| Crystal | Method | Result |
|---|---|---|
| R-3m RbLuO2 (10-14)/F-43m CdSe (110) heterojunction | r2SCAN+rVV10 with HSE06 band edges | VBM of RbLuO2 relative to CdSe -0.915 eV; CBM of RbLuO2 relative to CdSe 2.86 eV |
| Cmce Bi2TeO6 (010)/P63mc ZnO (11-20) heterojunction | r2SCAN+rVV10 with HSE06 band edges | VBM of Bi2TeO6 relative to ZnO -0.289 eV; CBM of Bi2TeO6 relative to ZnO 0.156 eV |